Computed values

Q: What does RPBE give for N segregated at the Σ5 (210)[001] symmetric tilt grain boundary in fcc Ag (one solute atom per 0.75 nm²) (remark: the same calculation in r2SCAN missed its lab check)?
A: The lowest segregation energy, referenced to an interstitial site in bulk Ag (negative values favour segregation) is -0.29 eV.